DFT results

D03 Mg3Pr, (110) face, 5.2 Å film / PBEsol+SOC (remark: doubtful) / γ_surf: 0.86 J/m2
MgRh2Ni [I-4m2] / SevenNet-l3i5 (machine-learned potential) / G_VRH: 46.34 GPa / modulus of elasticity (Hill average): 128.4 GPa / c11: 208.7 GPa / c12: 171.9 GPa / c13: 171.9 GPa / c33: 242.5 GPa
NbAu2 [P6/mmm], (11-20) face, 11.6 Å film / rev-vdW-DF2 / density of electronic states g(E) within roughly 0.2 eV on either side of the Fermi level: 0.902 states/eV per atom
calcium silicon nitride [I-42d], (110) face, 5.5 Å film / MS1 / conduction band minimum below the vacuum level: 1.51 eV
Cd3ZnSe2Te2 [Pm], neutral Te vacancy defect (Vac_Te) (next to 2 Cd and 2 Zn), 32-atom cell / DFT-r2SCAN / calculated widest gap in the density of states around EF: 1.481 eV / calculated occupied-unoccupied gap: 1.481 eV
GaS [R-3m], Fe substituting for S, 1 in 26 / TM / total spin moment per cell: 2 μB
In4Ga2AsSb5 [P3m1] / DFT-HSE06 / calculated occupied-unoccupied gap: 0.021 eV
Sc2ZrGaN [P4/mmm], neutral Ga vacancy defect (Vac_Ga), 40-atom cell, from the pure elements / PET-MAD-S 1.6 (machine-learned potential) / formation energy E_f: 3.74 eV
CsK3V4N8 [P-4m2] / DFT-PBEsol (remark: doubtful: the cell and its end members may not have kept one structure) / mixing energy relative to CsVN2 and KVN2 in the Fd-3m structure: -1.071 meV/atom
MgLa2Y [P4mm], Ta substituting for Y, 1 in 8 / HSE12s (remark: doubtful: the cells may differ in a second way, such as a distortion that only some of them made, so their differences needn't come from the stated change) / density of electronic states g(E) within roughly 0.4 eV on either side of the Fermi level: 1.078 states/eV per atom
Zn3Al2Sn3N8 [P-4], neutral native Al interstitial (Al_i), 32-atom cell, from the pure elements / DFT-r2SCAN / formation energy E_f: 3.42 eV
lithium aluminum selenide [I-42d], (110) face, 4.1 Å film / LAK / conduction band minimum below the vacuum level: 2.78 eV
ordered Mg0.5Zn0.5Se [Pmc21] / WC / electron effective mass: 0.14 mₑ
Ag2CuSn [Pmmn], (100) surface, 9.2 Å film / r2SCAN+D3(BJ) (remark: doubtful: it includes the strain energy of another functional's geometry) / γ_surf: 1.07 J/m2
SnSi6C [Cm], (010) face, 7.3 Å film / DFT-HSE06 / IP: 4.74 eV
PtTa2S4Se2, Se-site Br (Br_Se) in a sheet, 1 in 10 / DFT-PBEsol / density of electronic states g(E) within roughly 0.4 eV on either side of the Fermi level: 0.155 states/eV per atom